Simulation summary

| Crystal | Case | Functional | Remark | Local spin population from Voronoi analysis [electrons] |
|---|---|---|---|---|
| monoclinic hafnium oxide | complex formed by a Ca dopant on a Hf site and a Sn dopant on a Hf site (Ca_Hf–Sn_Hf), charge -1, spin 1/2, about C1 symmetry, nucleus: Hf with 7 O at 2.03 to 2.28 Å, 3.84 Å from the atom with the most spin | PBEsol on HSE06 geometries | this charge is never the stable one | 0.002 |
| 4H-silicon carbide | complex formed by a S dopant on a C site and F at an interstitial site (S_C–Fᵢ), 4H polytype, charge 0, spin 1/2, on the hexagonal site of C, about Cs symmetry, nucleus: Si with 3 C at 1.84 to 1.85 Å and 1 S at 2.16 Å, with the most spin | DD-PBE0 on HSE06 geometries | probably depends on the cell's size; a mean over unlike nuclei or directions | 0.169 |